First-principles data

* amorphous InGaZnO₄ with a low mass density of 5.24 g cm⁻³, O atom (bonded to 2 Ga and 1 Zn at 1.86 to 2.00 Å), no defects, quench #2: LAK on r2SCAN geometries (remark: such values missed their lab check; a learned potential made the glass) C_Q(¹⁷O) -2.13 MHz
* gaseous Ni(MeCp)H, name: hydrido(methylcyclopentadienyl)nickel: ωB97M-V//ωB97X-D3(BJ) (remark: spin-contaminated) E(cation, optimized) − E(cation, neutral geometry) -0.48 eV
* Ti3Pt5 (Ibam), r2SCAN structure, axes a < c < b: LAK ballistic conductance per unit area across the (001) plane 0.354 ×10¹⁵ S/m², ballistic conductance per unit area across the (100) plane 0.411 ×10¹⁵ S/m², ballistic conductance per unit area across the (010) plane 0.300 ×10¹⁵ S/m², ballistic conductance per unit area across the (110) plane 0.395 ×10¹⁵ S/m², ballistic conductance per unit area across the (101) plane 0.394 ×10¹⁵ S/m², ballistic conductance per unit area across the (011) plane 0.348 ×10¹⁵ S/m²
* asymmetric 22.6° grain boundary (13 -11 3)/(7 13 -9) (Σ13) in L12 Al3Sc: r²SCAN (remark: not checked against measurements) grain boundary formation energy 1.04 J/m2
* bare Ru(0001), band of the antisymmetric Mo-F stretch of F bonded to Mo and Ru (one mode per cell) at the reacting site after the step MoF6 → MoF5* + F*, 1.0 nm² cell: rev-vdW-DF2 (remark: the product may have lower forms) mean length of the bonds involved in the stretch 2.001 Å
* amorphous gallium zinc oxide with an atomic Ga:Zn ratio of 5:1, O atom (bonded to 2 Ga and 1 Zn; 2.57 Å from the defect) at an O vacancy holding one H (charge +1; as H on metal; the missing O was bonded to 3 Ga; nearest metals Ga at 1.7 Å, Ga at 1.8 Å, Ga at 2.2 Å, Ga at 3.5 Å and Ga at 3.5 Å): r²SCAN (remark: not checked against measurements; a learned potential made the glass; without the cell's charged background, about 0.2 eV higher per unit of positive charge; with the core hole its sign may differ) initial-state oxygen 1s core-electron binding energy minus its mean value in the film without defects 0.45 eV, O 1s binding energy shift without final-state effects, relative to the same atom in the absence of the defect 0.35 eV
* V_O + S near the interface of a-Al₂O₃ on a-InGa₃Zn₂O₈, in the amorphous Al₂O₃, 0.7 Å away from interface 1: HSE (remark: one site in one model; its depth differs with its charge) net spin magnetic moment in charge state +3 1 μB, S–O bond length, the shortest bond of the S atom, in charge state +3 1.573 Å, q_IAO(S), charge state +3 0.43 e, highest Hirshfeld atomic spin density, on S, q = +3 0.60 μB
* β-Si₃N₄(0001) slab terminated by 6.0 NH₂ and 6.0 NH per square nanometer of surface, surface N atom (bonded to 2 H and Si, and to Hf of the adsorbate; donating an H bond to N; 0.1 Å above the adsorbate-free surface's top heavy atom; one of 3 alike) beside the adsorbed product of the step Hf-N-H* + AlCl3 → Hf-N-AlCl2* + HCl (earlier: HfCl4 binds at N-H and loses Cl as HCl, then NH3 replaces the grafted group's Cl with NH2, releasing HCl (three times)), adsorbed at a surface density of 0.67 × 10¹⁴ per cm²: HSE06 ΔSCF on r2SCAN+rVV10 geometries (remark: its lab check passed, but had no case like this; the product may have lower forms) EB(N 1s) (adsorbate-free surface E_vac = 0, calibrated to one experimental line) 402.23 eV, XPS chemical shift of N 1s from the substrate component 1.79 eV
* hydroxylated α-Al₂O₃(0001) surface with 15.3 bridging OH groups per nm², surface O atom (bonded to H and 2 Al, and to Hf of the adsorbate; donating 2 H bonds to O; level with the adsorbate-free surface's top heavy atom; one of 3 alike) beside intact adsorbed HfF4, adsorbed at a surface density of 0.73 × 10¹⁴ per cm²: r2SCAN+rVV10 interatomic distance between bonded O and H atoms 0.98 Å, minimum bond distance r_min(O–Al) 1.87 Å, maximum O–Al bond length 1.98 Å, O–Hf bond length to the adsorbate 2.38 Å, minimum d(H···A) for hydrogen bonds donated to O 2.06 Å
* bixbyite In₂O₃ (Ia3̄, #206), vacancy on the In sublattice neighboring a substitutional Sn impurity at the In site, lowest-energy state along the hop path: HSE (remark: a rival form or path lies close; not checked against measurements) lowest diagonal component of the elastic dipole tensor in its principal axes, for charge state -2 and a Fermi level at the valence band edge (positive if it swells the crystal) 1.3 eV, middle principal elastic dipole moment at charge -2, Fermi level at VBM (sign convention: positive expands the crystal) 3.4 eV, most positive principal value of the elastic dipole tensor for charge state -2, Fermi level pinned at the VBM (positive for an expansive defect) 8.2 eV
* hydroxylated (1̄11) face of monoclinic-phase HfO₂ with singly coordinated OH at 2.3 nm⁻² and bridging OH at 2.3 nm⁻², band of the bend of OH bonded to two Hf (mixed with the Hf-O stretch of OH bonded to two Hf; the 4th highest in wavenumber of 5 such; one mode per cell) at the reacting site after the step O-HfCl3* + H2O → O-HfCl2(OH)* + HCl (earlier: HfCl4 binds at O-H and loses Cl as HCl), 1.3 nm² supercell: GGA-PBEsol (remark: such values missed their lab check in r2SCAN+rVV10; the product may have lower forms) harmonic frequency ω 599 1/cm
* MoOF₄_ads + SiH₃_ads → MoOF₃_ads + SiH₃F_ads over Mo(110): harmonic transition-state theory on rev-vdW-DF2 (remark: this method missed its lab check on barriers) lg(kf/s⁻¹) at 200 °C, site-normalised, unit coverages 8.0, lg(kf/s⁻¹) at 300 °C, site-normalised, unit coverages 8.9, lg(kf/s⁻¹) at 400 °C, site-normalised, unit coverages 9.4, base-10 logarithm of the per-site reverse rate constant in s⁻¹ at 300 °C and unit coverages 2.0
* substitutional B impurity at a lattice site 4.6 Å beneath the (110) surface of Nb: rev-vdW-DF2 (remark: this method missed its lab check on pure metals) substitutional impurity formation energy (μ_B set by gaseous BH₃ minus 3/2 H₂, μ_Nb by bulk solid Nb) 0.14 eV
* gas-phase dissociation SeEtCl → SeEt + Cl: CCSD(T)//ωB97X-D3(BJ) (remark: not checked against measurements) bond dissociation energy at 0 K 2.65 eV
* polar orthorhombic (Pca21) ZrO₂ with Y on 6.25% of the cation sites and compensating vacancies on 1.56% of the O sites, on a (001) polar-phase template at +1% epitaxial strain, in its own energetically favored orientation, one Zr₃₀Y₂O₆₃ quasirandom configuration: GGA-PBEsol (remark: not checked against measurements) shortest edge length of the pseudo-cubic unit cell 5.040 Å, median of the three pseudocubic lattice parameters 5.116 Å, pseudocubic long-axis length 5.318 Å
* the gas-phase reaction Bi(NMe2)3 + NH3 → Bi(NH2)(NMe2)2 + HNMe2: CCSD(T)//PBE0-D3(BJ) (remark: not checked against measurements; the barrier from the reactants' complex may be much higher) Δ‡H (one step, 298 K, from separated reactants) 57.1 kJ/mol
* gas-phase ion-pair formation e⁻ + TiCl3(SMe) → TiCl2(SMe)⁺ (rearranged) + Cl⁻ + e⁻: PBE0-D3(BJ)//ωB97X-D3(BJ) (remark: not checked against measurements) 0 K thermochemical limit for the reaction 8.61 eV
* Si (Fd3̄m, #227), Si primary knock-on atom (PKA), PKA coordinated by 4 Si, 144-atom supercell, 0 K, recoil direction [0.78 0.26 1], 25° from the direction to a bonded neighbor, impact parameter 0.9 Å with the Si atom 3.7 Å ahead, single trajectory, PKA energy 20.6 eV: r2SCAN molecular dynamics (remark: from the last frame, without relaxing) number of silicon vacancies remaining 1, residual misplaced atom count (interstitial, shifted or anti-site) 1, number of same-species replacements 0.00, distance between the initial and final positions of the primary knock-on atom (PKA) 0.9 Å
* GaN in the flat-layer P6_3/mmc-type hexagonal structure (planarity imposed), with Mg on 8.33% and Si on 8.33% of cation sites, stress-free, Ga₄₀Mg₄Si₄N₄₈ SQS supercell, one configuration: r2SCAN+rVV10 (remark: not checked against measurements) energy difference from the wurtzite phase, E − E_wurtzite 440.6 meV per formula unit
* O vacancy near the interface of a Hf₀.₅Zr₀.₅O₂ and SiO₂ bilayer on Si(001), Hf₀.₅Zr₀.₅O₂ outermost, 1.8 Å into the amorphous Hf0.5Zr0.5O2 from interface 3, the second interface of SiO2 with Hf0.5Zr0.5O2, at a site bonded to 1 Hf + 1 Si: TASK (remark: one site in one model; not converged with the cell's size; a lower structure may be missing; the same calculation in HSE06 missed its lab check) effective U for charge state +1 -2.79 eV
* reaction hfac* → CF2C(O)CHC(CF3)O* + F* on Al-terminated θ-CuAl2(001), hfac: hexafluoroacetylacetonate: optB88-vdW//rev-vdW-DF2 (remark: not checked against measurements; the surface itself rearranges) energy of reaction with all species adsorbed separately -1.80 eV
* tetragonal (P42/nmc) Hf0.5Zr0.5O2 with Ti on 6.25% of the cation sites, clamped to the polar phase's (111) plane at +2% biaxial strain, in its own lowest orientation, one quasi-random Hf15Zr15Ti2O64 cell: r2SCAN+rVV10 (remark: the tetragonal cell is distorted, and is tetragonal only on average) mass density ρ 7.959 g/cm^3, effective polar optical phonon frequency 209 1/cm
* gas-phase dissociation GeMe2(NH2)2 → GeMe(NH2)2 + CH3: r2SCAN-D4//ωB97X-D3(BJ) (remark: not checked against measurements) bond dissociation energy at 0 K 3.00 eV
* loss of H⁻ from SnH₂(NH₂) on gas-phase electron attachment to leave neutral SnH(NH₂): CCSD(T)//ωB97X-D3(BJ) (remark: not checked against measurements) 0 K thermochemical limit for the reaction 0.72 eV
* single O-for-Si substitution 1.9 Å under the mixed Co–Si termination of CoSi₂(110), optimized geometry has O off its nominal site: r2SCAN+rVV10 on rescaled rev-vdW-DF2 geometries (remark: the same calculation in rev-vdW-DF2 missed its lab check on pure metals; metastable, as the impurity lies lower away from the site) substitutional formation energy E_f (μ_O from gaseous H₂O minus H₂, μ_Si from bulk solid Si) 2.50 eV, E_segr from a like site at 3.8 Å depth to this site (negative if exothermic) -0.63 eV
* wurtzite Al0.75Sc0.25N with Zn on 8.33% of the cation sites and Zr on 8.33% of the cation sites, stress-free, one quasi-random Al28Sc12Zr4Zn4N48 cell: DFT-LDA (remark: the same calculation in r2SCAN+rVV10 missed its lab check) ε∞ perpendicular to c 5.73, ε∞ parallel to c 6.08
* zinc-blende Ge₀.₅Si₀.₅, substitutional Mn impurity at the Si site, chemically ordered model, uncharged defects at 1E20/cm³, 3 unpaired e⁻ per defect: HSE06 (partly with r2SCAN force constants) + T-matrix and Boltzmann transport (remark: the same calculation in r2SCAN missed its lab check; leaves out scattering by the defect's spin or reorientation; rough, as its electronic state depends on the k-points; the real, disordered material conducts heat much less well) phonon thermal conductivity at 200 K 40.2 W m-1 K-1, phonon thermal conductivity at 400 K 26.2 W m-1 K-1, phonon thermal conductivity at 600 K 20.8 W m-1 K-1
* elementary step CH₃CH* → CH₂CH* + H* on the Al-terminated (110) surface of γ-TiAl: harmonic transition-state theory on optB88-vdW//rev-vdW-DF2 (remark: the same calculation in rev-vdW-DF2 missed its lab check on barriers) log10 of the forward rate constant in s⁻¹ at 200 °C 2.6, log10 of the forward rate constant in s⁻¹ at 300 °C 4.3, log10 of the forward rate constant in s⁻¹ at 400 °C 5.6, base-10 logarithm of the per-site reverse rate constant in s⁻¹ at 300 °C and unit coverages 4.2
* VOCl₂ + HCl abstraction channel of the gas-phase H + VOCl₃ reaction: ωB97M-V//ωB97X-D3(BJ) (remark: this method missed its lab check on activation energies; a lower saddle may exist) activation enthalpy ΔH‡ at 298 K for the doublet pathway from isolated reactants 20.4 kJ/mol
* amorphous indium gallium oxide with an atomic In:Ga ratio of 1:1, O atom (bonded to 1 In and 2 Ga at 1.81 to 2.23 Å), no defects, quench #2: LAK on r2SCAN geometries (remark: such values missed their lab check; a learned potential made the glass) C_Q(¹⁷O) 4.48 MHz
* interfacial O in the Ir(111)/Si₃N₄(0001) coincidence interface (beta polymorph of Si₃N₄), most stable interstitial site, one solute atom per 1.60 nm², matched at 25:3 surface cells, rotated by 30°, Si₃N₄ strained by 3.2% and 3.2%: r²SCAN (remark: not checked against measurements; an idealized interface, with no sites tried inside the Si3N4) energy change on moving the solute from a substitutional site in bulk Ir to the segregation site -3.10 eV
* the reaction CHCHNH* → CHCHN* + H* on Si-terminated NiSi2(111): rev-vdW-DF2 stretched N-H bond length in the TS geometry (bond breaking) 1.46 Å, TS imaginary mode frequency with a frozen slab (absolute value) 1306 1/cm, total net Bader charge of the adsorbed species in the TS geometry -1.75 e, ZPVE correction to the forward barrier height -0.19 eV